According to GW (G₀W₀@r²SCAN), C8H18N2O4 in C2/m, No. 12 has a calculated Eg (direct) of 8.398 eV.